Simulation summary

## the 180° domain wall on (010) in polar orthorhombic (Pca21) Hf0.5Zr0.5O2, with the tetragonal pattern kept and the polar layers shifted by half a cell, cations ordered in planes that alternate along c, at +2% biaxial strain across the polar axis
PBEsol results
remark: not checked against measurements
domain wall energy: 259 mJ/m²
domain-wall migration barrier for a one-step shift of the whole wall, with O staying in its cation tetrahedron: 15.4 mJ/m²
polarization step across the wall, oxygen staying in its cation tetrahedron: 93.8 μC cm⁻²

## H + Nb system (two neutral atoms in free space), lowest electronic state found, relative to the separate atoms
scalar-relativistic ωB97M-V results
remark: not checked against measurements
pair potential V(r) at r = 0.05 Å: 7833.1 eV
pair potential V(r) at r = 0.07 Å: 4904.8 eV
pair potential V(r) at r = 0.1 Å: 2874.5 eV
pair potential V(r) at r = 0.125 Å: 1997.0 eV
pair potential V(r) at r = 0.15 Å: 1449.8 eV
pair potential V(r) at r = 0.2 Å: 842.2 eV

## second transition state in the aqueous cleavage of the B-O bond of [B(OH)2F-OSiH3]⁻ (a cluster model of borosilicate glass) by acid hydrolysis with H3O⁺, 3 further explicit waters, etchant at 1 mol/L, dissociative path; at this point: B-O forms
B3LYP-D4/C-PCM results
interatomic distance r(B-O) for the bond to the departing group: 3.509 Å
magnitude of the imaginary vibrational frequency: 164 cm^-1
forming B–O bond distance: 2.087 Å
∠(incoming group···central atom–leaving group): 78 °

## the aqueous cleavage of the Si-N bond of Si(CH3)(OH)2-NHSiH3 (a cluster model of SiCN) by acid hydrolysis with H3O⁺, 3 further explicit waters, etchant at 1 mol/L, associative path
LC-ωPBE-D3(BJ)/SMD//B3LYP-D4 results
remark: this method missed its lab check; the change with temperature is unreliable; ωB97M-V's Si-N barriers are far below those from measured etch rates
log10 of the Eyring rate constant per bond (s⁻¹) at 80 °C and 1 M etchant: 4.6
log10 of the Eyring rate constant per bond (s⁻¹) at 160 °C and 1 M etchant: 4.2

## the gas-phase reaction Rh(hfac)(CO)2 → Rh(CO)2 + hfac, hfac: hexafluoroacetylacetonato
PBE0-D3(BJ) results
Rh-O bond length to the leaving ligand in the reactant: 2.036 Å
total Wiberg-Mayer bond index to the leaving ligand: 0.60
total Bader charge of the departing ligand in the reactant complex: -0.67 e
non-ZPE-corrected dissociation energy to fragments in their unrelaxed geometries: 496 kJ/mol

## amorphous InGaZnO4 of low density (5.24 g/cm³), O vacancy (charge +1; the missing O was bonded to 2 In and 1 Zn; nearest metals In at 2.0 Å, In at 2.0 Å, Zn at 2.2 Å, Zn at 3.1 Å and Ga at 3.1 Å)
HSE06 on r2SCAN geometries results
remark: not checked against measurements; a learned potential made the glass; this form is never the stable one in HSE06
rms EPR linewidth ΔB_rms (whole pattern, In, Ga and H hyperfine structure): 363.9 mT
standard deviation of the complete electron paramagnetic resonance line shape from hyperfine coupling to all indium, gallium and hydrogen nuclei but the single largest contributor: 103.0 mT
spin participation ratio (as a fraction of a cell of about 170 atoms): 0.045

## gas-phase reaction Cu(hfac)2(NCMe) → Cu(hfac)2 + MeCN, NCMe: acetonitrile, hfac: hexafluoroacetylacetonato
a collision-limit estimate on r2SCAN-D4//PBE0-D3(BJ) results
remark: not checked against measurements
log₁₀ of the upper-bound high-pressure-limit rate coefficient in s⁻¹ at 200 °C: 12.2

## V_O + Cl near the interface of a-HfO2 on a-InGaZn4O7, 0.6 Å into the amorphous InGaZn4O7 from interface 1
HSE06 results
remark: one site in one model; a nearby site is lower; a lower state of another sort isn't counted; includes a wider rearrangement of the stack; a lower structure may be missing; not checked against measurements
passivation energy with respect to molecular Cl2 for EF at midgap of amorphous InGaZn4O7 (exothermic < 0): -0.33 eV
energy of reaction for passivation from HCl with 1/2 H2 given off, Fermi energy at midgap of amorphous InGaZn4O7 (negative = exothermic): 0.65 eV